Simulation summary

We ran Meep, on r2SCAN with the gap of HSE06 on Hf3ZrO8 (P2, monoclinic) and found that its 193 nm extinction ratio as a wire-grid polarizer is 1.2 dB and its 193 nm transmittance as a wire-grid polarizer is 86 %.

We ran Meep, on r2SCAN+U on tetragonal CuCr2O4 (I4_1/amd, tetragonal) (gap: own, wavelength: 193, period: 100, width: 30, height: 150) and found that its 193 nm extinction ratio as a wire-grid polarizer is 37.8 dB and its 193 nm transmittance as a wire-grid polarizer is 25 %.

When alpha-Zr (P63/mmc) is calculated with Meep, on r2SCAN, the 193 nm extinction ratio as a wire-grid polarizer is 8.5 dB and the 193 nm transmittance as a wire-grid polarizer is 27 %.

When Mn2Ga3 (P4/m) is calculated with Meep, on r2SCAN, the 193 nm extinction ratio as a wire-grid polarizer is 16.9 dB and the 193 nm transmittance as a wire-grid polarizer is 35 %.

When half-Heusler MgNiSb (F-43m, cubic) is calculated with Meep, on r2SCAN+rVV10, the 193 nm extinction ratio as a wire-grid polarizer is 19.2 dB and the 193 nm transmittance as a wire-grid polarizer is 35 %.

We ran Meep, on r2SCAN with the gap of HSE06 on Mg3Zr2O7 (Cmcm, orthorhombic) and found that its 193 nm extinction ratio as a wire-grid polarizer is 14.1 dB and its 193 nm transmittance as a wire-grid polarizer is 35 %.

When Sc2GeS (R-3m, rhombohedral) is calculated with Meep, on r2SCAN, the 193 nm extinction ratio as a wire-grid polarizer is 21.3 dB and the 193 nm transmittance as a wire-grid polarizer is 28 %.

We ran Meep, on PBEsol on ScRu3Al2 (Cmmm, orthorhombic) (gap: HSE06, wavelength: 193, period: 100, width: 30, height: 150) and found that its 193 nm extinction ratio as a wire-grid polarizer is 20.5 dB and its 193 nm transmittance as a wire-grid polarizer is 30 %.

When GdRuGa3 (Pm-3m, cubic) is calculated with Meep, on r2SCAN+rVV10, the 193 nm extinction ratio as a wire-grid polarizer is 19.1 dB and the 193 nm transmittance as a wire-grid polarizer is 32 %.

We ran Meep, on r2SCAN+U with the gap of HSE06 on Y2CuO4 (Cmce, orthorhombic) and found that its 193 nm extinction ratio as a wire-grid polarizer is 8.0 dB and its 193 nm transmittance as a wire-grid polarizer is 61 %.

When rosiaite-type CaSb2O6 is calculated with Meep, on r2SCAN+rVV10 with the gap of HSE06, the 193 nm extinction ratio as a wire-grid polarizer is 8.6 dB and the 193 nm transmittance as a wire-grid polarizer is 59 %.

We ran Meep, on r2SCAN with the gap of HSE06 on SrGa2B2O7 (Cmcm, orthorhombic) and found that its 193 nm extinction ratio as a wire-grid polarizer is 1.6 dB and its 193 nm transmittance as a wire-grid polarizer is 87 %.

We ran Meep, on r2SCAN on Fe7Co (R-3m, rhombohedral) and found that its 193 nm extinction ratio as a wire-grid polarizer is 6.3 dB and its 193 nm transmittance as a wire-grid polarizer is 21 %.

When KNd3Te4 (P6_3/mmc, hexagonal) is calculated with Meep, on r2SCAN+rVV10, the 193 nm extinction ratio as a wire-grid polarizer is 22.6 dB and the 193 nm transmittance as a wire-grid polarizer is 28 %.

We ran Meep, on r2SCAN with the gap of HSE06 on Y3RhO6 (R-3, rhombohedral) and found that its 193 nm extinction ratio as a wire-grid polarizer is 39.4 dB and its 193 nm transmittance as a wire-grid polarizer is 20 %.

When Sr3Cr2O8 (R-3m, rhombohedral) is calculated with Meep, on r2SCAN, the 193 nm extinction ratio as a wire-grid polarizer is 28.9 dB and the 193 nm transmittance as a wire-grid polarizer is 32 %.